First-principles data

At the r2SCAN meta-GGA level, a niobium atom occupying a tungsten lattice site adjacent to hydrogen at an interstitial site in 2H-WSe2 (P6_3/mmc) (2H polytype, at the measured lattice, charge 0, atom: W with 1 H at 1.89 Å and 6 Se at 2.52 to 2.56 Å, 1.9 Å from the defect) shows a Bader charge of W (ground state) of 1.17 e and a change in the Bader charge of W (from the perfect crystal) of 0.09 e.
At the r2SCAN on r2SCAN+rVV10 geometries level, a W atom (in Cl3HW; bonded to H and 3 Cl, and to 2 O of the surface) of the adsorbed product of the step O-WCl4* + AlHMe2 → O-WHCl3* + AlMe2Cl (earlier: WCl5 binds at O-H and loses Cl as HCl) on α-cristobalite SiO2(101) surface with 4.9 single silanol groups per nm² (surface concentration Γ = 0.61 nm⁻²) (remark: the product may have lower forms) shows a Bader charge of W (ground state) of 2.27 e and a local spin moment of W (ground state) of 0.83 μB.
At the r2SCAN meta-GGA level, one excess W atom in Ni2Si (Pnma) (kick-out configuration on an Ni site) shows a Bader charge of W of 0.58 e, a magnetic moment of W of 0 μB, a relaxation volume of 25.1 Å³, a shortest W-Si distance of 2.44 Å and a shortest W-Ni distance of 2.62 Å.
According to r2SCAN on r2SCAN+rVV10 geometries, a surface W atom (bonded to O and 10 W, and to O of the adsorbate; 1.2 Å below the adsorbate-free surface's top heavy atom; one of 2 alike) beside reacted HCOOH (split into CH2O (on W) and O (on W)) on half-monolayer (2×1) phase of O in triply coordinated sites on W(110) (surface concentration Γ = 0.88 nm⁻²) (remark: other products may be lower) has a Bader charge of W (ground state) of 0.76 e, a Bader charge of W (with the core hole, counting its charge) of 0.21 e and a range of the initial-state W 4f7/2 shifts over the like atoms (highest less lowest) of 0.17 eV.
According to r2SCAN meta-GGA, tungsten diffusion by exchange with a vacancy in Ti2AlC (P6_3/mmc) (begun from W on an Al site and an Al vacancy, lowest pair configuration with W relocated to an Ti site) has a Bader charge of W (at the transition state) of -2.05 e, a magnetic moment of W (at the transition state) of 0.4 μB, a relaxation volume (at the transition state) of -3.2 Å³, a shortest W-Al distance (at the transition state) of 2.60 Å and a shortest W-Ti distance (at the transition state) of 2.61 Å.
According to r2SCAN meta-GGA, an isolated W atom dissolved in bond-switching-generated amorphous SiO2 of standard density (charge state q = +1, lowest-energy site per supercell, averaged over supercells) (remark: the glass is a bond-switching model) has a Bader charge of W of 1.39 e and a net spin moment of 2 μB.
At the r2SCAN meta-GGA level, a W atom (bonded to 1 N at 2.08 Å, 1 O at 2.37 Å and 6 W at 2.65 to 3.23 Å; bonded to the added N; in the electrode's outer plane) at N on O's site (1.3 Å outside the electrode's outer plane) in a stack of W(110)/amorphous HfO2/W(110) with an excess of 6.2 O atoms nm⁻² (remark: one small model of the interface; the stack has a lower, rebuilt form) shows a Bader charge of W (ground state) of 0.48 e.
According to r2SCAN meta-GGA, a W atom (bonded to 2 O at 2.08 to 2.33 Å and 6 W at 2.68 to 3.22 Å; in the electrode's outer plane) in a stack of Al2O3 (amorphous) between the (110) faces of two tungsten electrodes (remark: one small model of the interface; the stack has a lower, rebuilt form) has a Bader charge of W (ground state) of 0.52 e.
At the r2SCAN meta-GGA level, one excess W atom in TiSi2 (Fddd) (kick-out configuration on an Ti site) shows a Bader charge of W of 0.02 e, a magnetic moment of W of 0 μB, a relaxation volume of 21.2 Å³, a shortest W-Si distance of 2.51 Å and a shortest W-Ti distance of 2.54 Å.
At the r2SCAN on r2SCAN+rVV10 geometries level, a W atom (in F5W; bonded to 5 F, and to 2 Ge of the surface) of reacted WF6 (split into F5W (on Ge and Si) and F (on Si)) on Si0.5Ge0.5(100)-p(2×2) (clean, asymmetric-dimer model) (surface concentration Γ = 0.82 nm⁻²) (remark: one random arrangement of the alloy; other products may be lower) shows a Bader charge of W (ground state) of 2.57 e.
At the r2SCAN meta-GGA level, W on Mo's site in Mo3Al (Pm-3n) shows a Bader charge of W of -0.88 e, a magnetic moment of W of 0 μB, a relaxation volume of 0.3 Å³, a shortest W-Mo distance of 2.49 Å and a shortest W-Al distance of 2.77 Å.